Compound	System	Method	Remark	Result
reaction Al(dmap)I* → Al(dmap)* + I* on Al/Ni-terminated NiAl(110)	dmap: 1-dimethylamino-2-propoxide	harmonic transition-state theory on rev-vdW-DF2	this method missed its lab check on barriers	log10 of the forward rate constant in s⁻¹ at 200 °C 9.0; log10 of the forward rate constant in s⁻¹ at 300 °C 9.7; log10 of the forward rate constant in s⁻¹ at 400 °C 10.2; log₁₀(k_−1/s⁻¹), reverse step, per site with θ = 1 for each reacting adsorbate, T = 300 °C 11.2
splitting of the adsorbed acetylacetonate complex NiO(acac) into surface-bound Ni(acac) and O species on Ni(111)	acac: acetylacetonate	harmonic transition-state theory on optB88-vdW//rev-vdW-DF2	the same calculation in rev-vdW-DF2 missed its lab check on barriers	log10 of the forward rate constant in s⁻¹ at 200 °C 10.0; log10 of the forward rate constant in s⁻¹ at 300 °C 10.5; log10 of the forward rate constant in s⁻¹ at 400 °C 10.9; log₁₀(k_−1/s⁻¹), reverse step, per site with θ = 1 for each reacting adsorbate, T = 300 °C 10.5
reaction TiCpCl3* → TiCl3* + (Cp)* on Si-terminated TiSi(210) (axes b < c < a)	-	harmonic transition-state theory on rev-vdW-DF2	this method missed its lab check on barriers; DFT didn't follow the whole path	log10 of the forward rate constant in s⁻¹ at 200 °C 5.2; log10 of the forward rate constant in s⁻¹ at 300 °C 6.6; log10 of the forward rate constant in s⁻¹ at 400 °C 7.6; log₁₀(k_−1/s⁻¹), reverse step, per site with θ = 1 for each reacting adsorbate, T = 300 °C 3.4; log10 of the reaction probability per gas-surface collision at 300 °C 0.0
step in which adsorbed CH3NCH2 and adsorbed O react to give adsorbed CH3NCH and adsorbed OH on Mo(111)	-	harmonic transition-state theory on r2SCAN+rVV10//rev-vdW-DF2	the same calculation in rev-vdW-DF2 missed its lab check on barriers	log10 of the forward rate constant in s⁻¹ at 200 °C, per site at unit coverages 2.7; log10 of the forward rate constant in s⁻¹ at 300 °C, per site at unit coverages 4.5; log10 of the forward rate constant in s⁻¹ at 400 °C, per site at unit coverages 5.8; log₁₀(k_−1/s⁻¹), reverse step, per site with θ = 1 for each reacting adsorbate, T = 300 °C 7.1